Computed values

| Compound | Space group | Method | Total spin magnetic moment with spin-orbit coupling [μB per formula unit] |
|---|---|---|---|
| Ba<sub>6</sub>BiSe<sub>4</sub> | Cmcm, #63 | r2SCAN+rVV10 | 0.95 |
| Cs<sub>3</sub>SrPu<sub>2</sub>O<sub>9</sub> | Cm, #8 | r2SCAN+U | 0.92 |
| TaNi<sub>15</sub>Sb<sub>4</sub> | P4/mmm, #123 | r2SCAN | 1.76 |
| Zr<sub>6</sub>GeTe<sub>2</sub> | P-62m, #189 | r2SCAN | 0.89 |
| La<sub>9</sub>Sn<sub>3</sub>C<sub>2</sub> | P-3m1, #164 | r2SCAN | 1.76 |
| hexagonal Ti₄CuSnC₂ | P6̄m2, #187 | r2SCAN | 0.80 |
| Sr4BiO7 | P21 | r2SCAN | 1.00 |
| Sc4Hf2Zr | Immm | r2SCAN | 1.04 |
| Sc6SnSe3 | P21/m | r2SCAN | 0.48 |
| Ti8GeSb2 | C2/m | r2SCAN | 1.01 |
| NaW6CCl18 | P1 | r2SCAN+U+rVV10 | 2.94 |
| La<sub>3</sub>Hg<sub>2</sub> | I4/mmm, #139 | r2SCAN | 1.70 |
| Rb<sub>4</sub>KPu<sub>3</sub>O<sub>12</sub> | I4/m, #87 | r2SCAN+U | 4.68 |
| Y<sub>6</sub>Co<sub>2</sub>Te | Immm, #71 | r2SCAN | 0.11 |
| Sc<sub>3</sub>Hf<sub>2</sub> | C2/c, #15 | r2SCAN | 0.00 |
| Ba<sub>2</sub>LaTeO<sub>6</sub> | I4/m, #87 | r2SCAN | 0.74 |
| RuV5Te12 | C2/m | r2SCAN+rVV10 | 7.39 |
| CsHg(SO<sub>4</sub>)<sub>2</sub> | P-3, #147 | r2SCAN | 0.98 |
| TaSBr | F-43m | r2SCAN | 0.48 |
| Cs<sub>2</sub>AlPu<sub>3</sub>O<sub>12</sub> | R-3m, #166 | r2SCAN | 2.83 |
| Ti<sub>4</sub>WAu<sub>3</sub> | P4/mmm, #123 | r2SCAN | 2.81 |
| Sc<sub>14</sub>HfZr | Amm2, #38 | r2SCAN | 7.83 |
| La<sub>5</sub>Au<sub>2</sub>Zn | I4/mcm, #140 | r2SCAN | 0.80 |
| Y<sub>6</sub>GaSn<sub>2</sub> | P-62m, #189 | r2SCAN | 5.08 |
| La<sub>6</sub>PtP<sub>2</sub>S<sub>3</sub> | C2/m, #12 | r2SCAN+rVV10 | 0.00 |
| Pb<sub>2</sub>Cu<sub>10</sub>O<sub>4</sub>(SeO<sub>3</sub>)<sub>4</sub>Cl<sub>7</sub> | Cm, #8 | r2SCAN+rVV10 | 2.99 |
| La<sub>3</sub>Al<sub>2</sub>Sn<sub>3</sub> | Cmcm, #63 | r2SCAN | 0.83 |
| Hf<sub>4</sub>Fe<sub>7</sub>Si<sub>6</sub> | Im-3m, #229 | r2SCAN | 5.35 |
| K3Ce3HgSe8 | C2/m | r2SCAN+rVV10 | 0.97 |
| YPt<sub>3</sub>O<sub>6</sub> | Cmmm, #65 | r2SCAN | 0.09 |
| Sr<sub>4</sub>AuIn | Pnma, #62 | r2SCAN | 0.44 |
| Tl<sub>2</sub>PbV<sub>3</sub>F<sub>12</sub> | C2/m, #12 | r2SCAN+U | 2.99 |